Calculated properties

| Formula | Symmetry | System | Theory | Remark | Result |
|---|---|---|---|---|---|
| pair of neutral B and Pd atoms in vacuum | - | lowest-energy state found, ratio of the interatomic potential to the unscreened nuclear repulsion | scalar-relativistic r2SCAN | not checked against measurements | Coulomb screening factor for atoms 1.5 Å apart -0.00140 |
| gas-phase abstraction Ru(CH2CHCHCH2)(PhEt) + H → Ru(cyclo[C(CH2CH2)CHCHCHCHCH])(CH2CHCHCH2) + H2 | - | PhEt: ethylbenzene | ωB97X-D3(BJ) | - | partial atomic charge (Hirshfeld) on Ru in product 1 0.32 e; second-product H–H separation for the newly formed bond 0.76 Å; Mayer bond order of the new H-H bond in the second product 1.00 |
| β-Si3N4 | P63/m | P on Si's site next to P on Si's site, in its lowest form at each charge | r2SCAN | the pair may not be bound; not checked against measurements | relaxation volume at charge +2, Fermi level at the top of the valence band -5.6 Å3; relaxation volume in charge state +2 with the Fermi level at the conduction band minimum -1.0 Å3; change in formation energy per unit tensile biaxial strain in the (001) plane for charge state +2 with the Fermi level at the valence band maximum 109 meV/%; rate of change of the formation energy with uniaxial-stress tensile strain along [100], q = +2, Fermi energy at the valence band edge, lowest value over orientations 22 meV/%; maximum strain derivative of the defect formation energy over orientations, uniaxial tension along [100], charge state +2, Fermi level at the VBM 40 meV/% |
| Bi2Te3-type indium sesquitelluride | - | - | r2SCAN | without dispersion, so weakly bound layers or chains may lie too far apart | a (hexagonal axes) 4.286 Å; cell dimension c referred to hexagonal axes 30.193 Å |
| trivalent Si center back-bonded to two Si atoms and one O atom near the Si(001)/Al$_{2}$O$_{3}$ interface | - | 0.6 Å into the Si from interface 1, the upper (001) face of Si against Al2O3, total charge 0, reaction: Si• + H2O → Si-OH + H | HISS + transition-state theory with a kT/h prefactor | one path at one site in one model; the released atom ends up bonded, not free; an end point may not be fully relaxed; more than one step, with one saddle converged; not checked against measurements | log10(k$_{rev}$/s⁻¹) with zero-point energy correction at 125 °C 2.0; log10(k$_{rev}$/s⁻¹) with zero-point energy correction at 400 °C 6.7 |
| am-InGaZnO$_{4}$ | - | In atom (bonded to 5 O; 3.04 Å from the defect) at interstitial H (charge +1; as a hydroxyl; nearest metals Ga at 2.4 Å, In at 2.5 Å, In at 2.7 Å, In at 2.9 Å and In at 3.0 Å) | r2SCAN | not checked against measurements; a learned potential made the glass; without the cell's charged background, about 0.2 eV higher per unit of positive charge; with the core hole its sign may differ | initial-state ΔBE(In 1s) vs. the In mean in the defect-free film 0.04 eV; initial-state contribution to the In 1s binding energy shift, referenced to the same atom with no defect present 0.03 eV |
| gas-phase dissociative ionization e⁻ + AlMe(NCO) → AlMe + NCO⁺ + 2 e⁻ | - | - | r2SCAN-D4//ωB97X-D3(BJ) | not checked against measurements | reaction threshold energy from thermochemistry at 0 K 15.73 eV |
| gaseous SiCl3I | - | name: trichloroiodosilane | ωB97M-V//ωB97X-D3(BJ) | - | vertical ionisation energy (VIE) 10.10 eV; AIE 9.71 eV |
| the gas-phase dissociative electron attachment e⁻ + PbOF → PbO + F⁻ | - | - | PBE0-D3(BJ)//ωB97X-D3(BJ) | not checked against measurements | reaction threshold energy from thermochemistry at 0 K -0.32 eV |
| Ta(N(CH$_{3}$)$_{2}$)* → Ta* + N(CH$_{3}$)$_{2}$* on the Si-terminated TaSi$_{2}$(10$\bar{1}$2) surface | - | - | r2SCAN+rVV10//rev-vdW-DF2 | this method puts whole depositions too far uphill | ΔE of reaction with adsorbates at infinite separation 0.67 eV |
| gas-phase dissociative electron attachment e⁻ + SeMe(NCO) → Se(NCO)⁻ + CH3 | - | - | r2SCAN-D4//ωB97X-D3(BJ) | not checked against measurements | reaction threshold energy from thermochemistry at 0 K -0.05 eV |
| amorphous In-Ga-Zn oxide (In:Ga:Zn = 5:1:3) | - | In atom (bonded to 5 O; 2.09 Å from the defect) at an O vacancy (charge +2; the missing O was bonded to 4 In; nearest metals In at 2.1 Å, In at 2.4 Å, In at 2.5 Å, In at 2.6 Å and Zn at 3.7 Å) | HSE06 on r2SCAN geometries | such values missed their lab check, which had only other elements; a learned potential made the glass | QCC C_Q for In-115 204 MHz |
| clean Si(001)-(2×1) surface | - | gain peak (mostly the Si-H stretch of SiH bonded to three Si) in the infrared difference spectrum (after less before, reacting groups only, field normal to the surface, 20 cm-1 line width) of the step AsH3(g) → AsH2* + H* (at the two atoms of one dimer (bare Si and bare Si)), A$_{cell}$ = 2.4 nm² | r2SCAN+rVV10 | the product may have lower forms | ν̃_harm 2164 cm-1 |
| the reaction CH3C(C)CCH2* → CH3C(C)CCH* + H* on Ru(0001) | - | - | RPBE//rev-vdW-DF2 | - | E$_{a}$ from the adsorbed reactant 0.42 eV |
| an extra Al atom in amorphous Ta2N | - | relaxed from the largest voids, mean over sites | r2SCAN | this method missed its lab check; a learned potential made the glass; a lower path may be missing; other atoms move most in some hops; the glass settled further at some sites; single hops understate the barrier to diffusion | smallest single-jump activation barrier 1.97 eV; solution energy at the transition state of the lowest-barrier hop (bulk Al reference) 2.00 eV |
| antipolar Pbca-Hf$_{0.5}$Zr$_{0.5}$O$_{2}$ with 12.5% of the host cations replaced by carbon | - | relaxed lattice parameters and positions (zero stress), one Hf$_{14}$Zr$_{14}$C$_{4}$O$_{64}$ SQS, no configurational averaging | r2SCAN+rVV10 | - | average Bader charge per C atom 2.37 e; average Bader charge per Hf atom 2.72 e; average Bader charge per Zr atom 2.67 e; average Bader charge per O atom -1.33 e |
| polar o-ZrO$_{2}$ with 6.25% of the cations replaced by Al, placed by filling adjacent cation planes normal to its b axis in turn, and 1.56% of the O sites vacant for compensation | - | Zr$_{30}$Al$_{2}$O$_{63}$ supercell, cell shape and volume relaxed to zero stress | HSE06 | not checked against measurements | mean optical dielectric constant 4.55 |
| gaseous GaF2Cl | - | - | rev-vdW-DF2//r2SCAN+rVV10 | only r2SCAN+rVV10 has a lab check's verdict | E(dimer) − 2E(monomer), per dimer -1.48 eV |
| gaseous ReO(OH) | - | name: hydroxooxorhenium | ωB97M-V//ωB97X-D3(BJ) | - | weight of Re-centered 5d orbitals in the relaxed anion's excess-electron orbital 99 %; √⟨r²⟩ of the excess-electron orbital at the anion's equilibrium structure 1.2 Å |
| clean (010)-oriented NiSi surface (Pnma convention, b shorter than a and c) | - | C atom (bonded to H and 2 O, and to Si of the surface) of intact adsorbed HCOOH, surface coverage 0.89 nm⁻² | r2SCAN+rVV10 | the thin slab distorts; the surface is metastable, as it has a lower form | bonded C–H distance 1.09 Å; C-O bond length (min) 1.39 Å; largest bonded C–O distance 1.47 Å; adsorbate–surface C–Si bond length 1.98 Å; height above the topmost non-hydrogen atom of the adsorbate-free surface 1.7 Å |
| amorphous Al$_{2}$O$_{3}$ with 7.2×10¹⁴ OH/cm² | - | reaction AlMe3 → AlMe2* + Me* (AlMe3 = trimethylaluminium) at a full inhibitor layer of aniline (bound by aniline + OH* → C6H6N* + H2O; 4.5 per nm²), slab cell with a surface area of 1.11 nm² | HSE06-D3(BJ)//r2SCAN+rVV10 | not checked against measurements; in the adsorbed product the ligand only bridges to the surface; one patch of a glass that a learned potential made; the slab has a lower form | ΔE$_{rxn}$ (separated reactants → adsorbed products) 1.37 eV |
| zinc-blende InAs | F-43m | B on In's site, neutral, 1e20 defects/cm³ | PBEsol (partly with r2SCAN force constants) + T-matrix and Boltzmann transport | the same calculation in r2SCAN missed its lab check; the host's gap nearly or wholly closes in this functional | average inverse phonon lifetime due to defects at 0.5 THz 0.16 ns⁻¹; average inverse phonon lifetime due to defects at 1 THz 5.5 ns⁻¹; average inverse phonon lifetime due to defects at 1.5 THz 54 ns⁻¹; average inverse phonon lifetime due to defects at 2 THz 62 ns⁻¹ |
| gaseous V(iPr)Cl3⁻ | - | triplet, anion of: trichloro(isopropyl)vanadium | ωB97X-D3(BJ) | - | center-to-ligand V-C separation 2.042 Å; center-to-ligand V-Cl separation 2.268 Å; C-V-Cl bond angle 106 deg; smallest angle subtended at vanadium by two bonded chlorine atoms 112 deg; largest Cl–V–Cl bond angle 113 deg |
| the aqueous cleavage of the Al-Sb bond of Al(OH)2(H2O)-SbH2 (a cluster model of AlSb) by HBr | - | 3 further explicit waters, etchant at 1 mol/L, its parts already together, a path on which the metal first binds the new group | LC-ωPBE-D3(BJ)/SMD//B3LYP-D4 | this method missed its lab check; the metal has fewer neighbors than in many solids, so may react far more easily than its film; the metal may hold too few waters; ωB97M-V's barriers on metals are below measured ones | free energy of activation ΔG$_{act}$ (25 °C, max. rise from reactants or any prior minimum) 43.1 kJ mol⁻¹; log10(k$_{Eyring}$/s⁻¹) per bond at 25 °C with 1 mol/L pre-associated etchant 5.3 |